First-principles data

Compound  System  Functional  Remark  Thermodynamic threshold energy at 0 K [eV]
gas-phase ion-pair formation e⁻ + MoCp2(OH) → MoCp(OH)⁺ + Cp⁻ + e⁻  -  PBE0-D3(BJ)//ωB97X-D3(BJ)  not checked against measurements  7.44
gas-phase dissociative ionization e⁻ + Te(OH)(OiPr) → Te(OH)⁺ + OiPr + 2 e⁻  -  B2GP-PLYP-D3(BJ)//ωB97X-D3(BJ)  not checked against measurements  11.02
gas-phase dissociative electron attachment e⁻ + nHexNH2 → NH2CH2CH2CH2CH2 + C2H5⁻  parent molecule: hexylamine  r2SCAN-D4//ωB97X-D3(BJ)  not checked against measurements  3.76
gas-phase dissociative electron attachment e⁻ + SnMe2(OMe) → SnMe(OMe)⁻ + CH3  -  r2SCAN-D4//ωB97X-D3(BJ)  not checked against measurements  0.41
the gas-phase dissociative ionization e⁻ + InH(OH2) → InH + H2O⁺ + 2 e⁻  -  r2SCAN-D4//ωB97X-D3(BJ)  not checked against measurements  12.67
gas-phase ion-pair formation e⁻ + InMe2(Me-amd) → InMe(Me-amd)⁺ + CH3⁻ + e⁻  Me-amd: N,N'-dimethylacetamidinato  r2SCAN-D4//ωB97X-D3(BJ)  not checked against measurements  8.13
gas-phase dissociative electron attachment e⁻ + c-C3F6O → C2F3O (SMILES F[C]1OC1(F)F) + CF3⁻  parent molecule: hexafluoropropylene oxide  PBE0-D3(BJ)//ωB97X-D3(BJ)  not checked against measurements  2.49
electron-impact cracking of TaCl3Br gas to TaCl3⁺ + Br + 2e⁻  -  ωB97M-V//ωB97X-D3(BJ)  not checked against measurements  11.21
gas-phase dissociative ionization e⁻ + CuCp2 → CuCp + Cp⁺ + 2 e⁻  -  B2GP-PLYP-D3(BJ)//ωB97X-D3(BJ)  not checked against measurements  9.64
electron-impact cracking of AlCl2 gas to AlCl⁺ + Cl + 2e⁻  -  ωB97M-V//ωB97X-D3(BJ)  not checked against measurements  12.13
gas-phase ion-pair formation e⁻ + AlH2(nBu) → AlH(nBu)⁺ + H⁻ + e⁻  -  B2GP-PLYP-D3(BJ)//ωB97X-D3(BJ)  not checked against measurements  8.95
gas-phase dissociative ionization e⁻ + VO(OMe)2 → VO(OMe)⁺ + OCH3 + 2 e⁻  -  CCSD(T)//ωB97X-D3(BJ)  not checked against measurements; some of this molecule's thresholds have a large triples correction  12.11
dissociative ionization of gaseous Ga(SiCl3)Cl2 to GaCl2⁺ + SiCl3 + 2e⁻ by electron impact  -  PBE0-D3(BJ)//ωB97X-D3(BJ)  not checked against measurements  10.93
the gas-phase dissociative electron attachment e⁻ + TMDSO → CH3SiHOSiH(CH3)2 + CH3⁻  parent molecule: 1,1,3,3-tetramethyldisiloxane  PBE0-D3(BJ)//ωB97X-D3(BJ)  not checked against measurements  3.89
the gas-phase dissociative ionization e⁻ + SeBr3 → SeBr2 + Br⁺ + 2 e⁻  -  r2SCAN-D4//ωB97X-D3(BJ)  not checked against measurements  12.94
electron-impact cracking of ZrCl(NH2) gas to Zr(NH2)⁺ + Cl + 2e⁻  -  r2SCAN-D4//ωB97X-D3(BJ)  not checked against measurements; a ground state's spin is unsure  11.29
gas-phase DEA reaction SF4Cl + e⁻ → SF4 + Cl⁻  -  CCSD(T)//ωB97X-D3(BJ)  not checked against measurements  -3.41
gas-phase EI fragmentation pathway BClBr + e⁻ → BBr + Cl⁺ + 2e⁻  -  CCSD(T)//ωB97X-D3(BJ)  not checked against measurements  16.30
gas-phase dissociative electron attachment e⁻ + InMe(NEtMe) → InMe + NEtMe⁻  -  PBE0-D3(BJ)//ωB97X-D3(BJ)  not checked against measurements  0.53
gas-phase dissociative electron attachment e⁻ + dmbd → CH3C(CH2)CCH2 + CH3⁻  parent molecule: 2,3-dimethyl-1,3-butadiene  r2SCAN-D4//ωB97X-D3(BJ)  not checked against measurements  3.55
the gas-phase ion-pair formation e⁻ + SnF4(py) → SnF3(py)⁺ + F⁻ + e⁻  py: pyridine  r2SCAN-D4//ωB97X-D3(BJ)  not checked against measurements  8.58
gas-phase DEA reaction SiHF + e⁻ → SiF + H⁻  -  PBE0-D3(BJ)//ωB97X-D3(BJ)  not checked against measurements  2.40
gas-phase dissociative electron attachment e⁻ + EtPO3H2 → CH2P(O)(OH)2 + CH3⁻  parent molecule: ethylphosphonic acid  r2SCAN-D4//ωB97X-D3(BJ)  not checked against measurements  3.61
the gas-phase ion-pair formation e⁻ + Si(OMe)2(OiPr) → Si(OMe)2⁺ + OiPr⁻ + e⁻  -  PBE0-D3(BJ)//ωB97X-D3(BJ)  not checked against measurements  9.66